Computed values

Crystal, Space group, Method, Density of states at the Fermi level [per eV per atom]
scandium nickel germanide ScNi2Ge, P6_3/mmc, r2SCAN, 0.51
Sc-Co-Bi compound Sc5CoBi2, Pbam, r2SCAN, 0.43
magnesium nickel rhodium boride MgNi2RhB, P4/mmm, r2SCAN, 0.071
Y-Pd-Ag compound Y2Pd3Ag2, C2/m, r2SCAN, 0.35
Sr2Pd5Ge3, Ibam, r2SCAN, 0.46
Ca-Au-Zn compound Ca5Au6Zn, Immm, r2SCAN, 0.52
La2NiSi3, P6/mmm, r2SCAN, 0.55
Ni-Ta-Ga compound Ni2TaGa, P6_3/mmc, r2SCAN, 0.57
Fr2Hg3Po2, C2/m, r2SCAN+rVV10, 0.005
Sc-Ta-Pt compound ScTaPt2, Amm2, r2SCAN, 0.63
Ti2AlO, P63/mmc, r2SCAN, 0.60
Rb12NpO7, R-3, r2SCAN+rVV10, 0.095